The (001) surface of In2Se (space group Cmcm) (6.0 Å film) was studied in PBEsol, where its density of states within about 0.2 eV of the Fermi level equals 0.306 states/eV per atom.
SrCa$_{2}$Zn$_{2}$Ga$_{2}$ (space group R$\bar{3}$m, rhombohedral) was studied in r²SCAN+SOC, where its density of states within about 0.2 eV of the Fermi level equals 0.348 states/eV per atom.
A (010) film of Cs4RuO4 (about 13 Å thick (on the ordered crystal's own axes), with S for the outermost O) was studied in PBEsol, where its density of states within about 0.2 eV of the Fermi level equals 0.360 states/eV per atom.
Within LDA, the (100) face of SrCu$_{2}$AsSb (space group P4/nmm, tetragonal) (thickness t = 8.8 Å) (remark: doubtful) is found to have a density of states within about 0.2 eV of the Fermi level of 0.496 states/eV per atom.
The (10$\bar{1}$0) face of PdNi$_{5}$ (space group P$\bar{3}$m1, trigonal) (thickness t = 6.6 Å) was studied in vdW-DF2, where its density of states within about 0.2 eV of the Fermi level equals 1.616 states/eV per atom, its spin polarisation near the Fermi level equals -77.58 % and its largest spin moment on one atom equals 0.829 μB.
Within SOGGA, a (100) film of YMnPdSi2 (about 8 Å thick) is found to have a density of states within about 0.2 eV of the Fermi level of 0.836 states/eV per atom, a spin polarisation near the Fermi level of -15.47 % and a largest spin moment on one atom of 3.145 μB.
Within mTASK, a thin (001)-oriented layer of Pd$_{3}$AuSn (~9 Å thick, indexed on the ordered crystal's axes, outermost Sn replaced by Sb) is found to have a density of states within about 0.2 eV of the Fermi level of 0.425 states/eV per atom.
Within optB88-vdW, the (11-20) surface of Zr3NbN4 (space group R-3m) (8.0 Å film) is found to have a density of states within about 0.2 eV of the Fermi level of 0.542 states/eV per atom.
The (100) face of Y$_{5}$Bi$_{4}$Te (space group I4/m, tetragonal) (thickness t = 9.8 Å) was studied in HSE06 (remark: doubtful), where its density of states within about 0.2 eV of the Fermi level equals 0.302 states/eV per atom.
TiV$_{5}$ (space group Cmmm, orthorhombic) was studied in HSE06, where its density of states within about 0.2 eV of the Fermi level equals 1.162 states/eV per atom.
Within HSE06, the (11$\bar{2}$0) face of HfZrAsP (space group P$\bar{3}$m1, trigonal) (thickness t = 7.4 Å) is found to have a density of states within about 0.2 eV of the Fermi level of 0.405 states/eV per atom.
The (001) surface of Ti2MoC3 (space group Pnma) (13.7 Å film) was studied in LDA, where its density of states within about 0.2 eV of the Fermi level equals 0.375 states/eV per atom.